First-principles data

r²SCAN predicts that an In atom (bonded to 5 O; to 4 O without the defect; 3.32 Å from the defect) at interstitial H (charge -1; as a hydroxyl; nearest metals Ga at 2.3 Å, In at 2.6 Å, In at 2.8 Å, Ga at 3.0 Å and In at 3.3 Å) in amorphous ternary oxide containing indium and gallium in a mole ratio of 3 to 1 (remark: not checked against measurements; a learned potential made the glass; the structure isn't a minimum in HSE06; it may ionize in a larger cell; metals trap two of the electrons, and in HSE06 such forms are almost never as stable as charge +1; includes a lasting rearrangement of the glass; without the cell's charged background, about 0.2 eV higher per unit of positive charge; with the core hole its sign may differ) has an initial-state In 1s binding-energy shift (relative to its element's mean in the defect-free film) of 0.24 eV and an initial-state In 1s binding-energy shift (relative to the same atom without the defect) of -0.01 eV.
r²SCAN predicts that an In atom (bonded to 6 O; 3.68 Å from the defect) at an O vacancy (charge 0; the missing O was bonded to 2 In and 2 Zn; nearest metals Zn at 1.4 Å, Zn at 1.5 Å, In at 2.4 Å, In at 2.6 Å and Zn at 3.6 Å) in amorphous In-Ga-Zn oxide (In:Ga:Zn = 3:1:1) (remark: not checked against measurements; a learned potential made the glass; with the core hole its sign may differ) has an initial-state In 1s binding-energy shift (relative to its element's mean in the defect-free film) of -0.38 eV and an initial-state In 1s binding-energy shift (relative to the same atom without the defect) of 0.08 eV.
r²SCAN gives an In atom (bonded to 6 O; 3.80 Å from the defect) at an O vacancy holding one H (charge +1; as H on metal; the missing O was bonded to 3 Ga; nearest metals Ga at 1.6 Å, Ga at 2.8 Å, Ga at 2.9 Å, In at 3.1 Å and Ga at 3.5 Å) in amorphous In-Ga oxide (In:Ga = 1:2) (remark: not checked against measurements; a learned potential made the glass; without the cell's charged background, about 0.2 eV higher per unit of positive charge; with the core hole its sign may differ) an initial-state In 1s binding-energy shift (relative to its element's mean in the defect-free film) of -0.43 eV and an initial-state In 1s binding-energy shift (relative to the same atom without the defect) of -0.11 eV.
r²SCAN gives an In atom (bonded to 5 O; to 6 O without the defect; 2.60 Å from the defect) at an O vacancy (charge +2; the missing O was bonded to 3 In and 1 Ga; nearest metals In at 2.1 Å, Ga at 2.2 Å, In at 2.3 Å, In at 2.6 Å and Ga at 3.4 Å) in amorphous ternary oxide containing indium and gallium in a mole ratio of 1 to 1 (remark: not checked against measurements; a learned potential made the glass; without the cell's charged background, about 0.2 eV higher per unit of positive charge; with the core hole its sign may differ) an initial-state In 1s binding-energy shift (relative to its element's mean in the defect-free film) of 0.14 eV and an initial-state In 1s binding-energy shift (relative to the same atom without the defect) of 0.45 eV.